| formula | symmetry | theory | result |
|---|---|---|---|
| Rb2AgPa2Se6 | C2/m | r2SCAN+rVV10 | spacing between the uppermost valence band and the next one of like spin 1.21 eV; separation of the valence-band edges of the two spin channels 1.19 eV |
| BeZnSi2P4 | I-4 | r2SCAN | mean Bader charge on beryllium atoms 1.61 e; mean Bader charge on zinc atoms 0.64 e; mean Bader charge on silicon atoms 2.13 e; mean Bader charge on phosphorus atoms -1.63 e |
| C10H8N2O4 | C2/c | HSE06 | calculated smallest direct band-gap energy E_g,dir 3.70 eV; calculated band gap including spin-orbit coupling 3.66 eV |
| Zr2CoAu | Amm2 | r2SCAN | average Bader volume of Zr 14.8 Å3; average Bader volume of Co 19.7 Å3; average Bader volume of Au 25.1 Å3 |
| Cu3Ti3NbO12 | R-3 | HSE06 | maximum absolute local magnetic moment on Cu (atomic-sphere integration) 0.73 μ_B |
| yttrium dioxymonocyanamide | P-3m1 | r2SCAN | elastic modulus c11 192 GPa; elastic modulus c12 93.3 GPa; elastic modulus c13 88.7 GPa; elastic modulus c33 246 GPa; elastic modulus c44 9.6 GPa; elastic modulus c14 -3.4 GPa |
| TlGdW2O8 | P-3m1 | r2SCAN | hole effective mass in the ab plane 26 m₀; hole effective mass along the c axis 1.0 m₀ |
| NH4Eu(SO4)2 | P21/c | r2SCAN+rVV10 shifted to the HSE06 gap | direct-transition absorption onset at α = 1 × 10⁴ cm⁻¹ 2.84 eV; calculated excess of the optical onset over the energy gap 0.02 eV; direct-transition absorption onset at α = 10 × 10⁴ cm⁻¹ 2.92 eV; direct optical absorption coefficient α at λ = 589 nm 0.00 per μm; photovoltaic efficiency limit of a 0.5 μm film from direct optical transitions 6.4 % |
| NaCa2ScCl8 | P2/m | HSE06 | calculated bandgap 5.36 eV |
| LaPtGa2Al | Imm2 | r2SCAN | NN Pt–Al separation 2.48 Å; NN Pt–Ga separation 2.50 Å; NN La–Ga separation 3.21 Å |
| FrMnMo2O8 | C2/m | r2SCAN+U | average spin moment per Mn atom including induced moments 4 μ_B |
| ThFeAsN | P4/nmm | r2SCAN | bulk elastic modulus 90 GPa |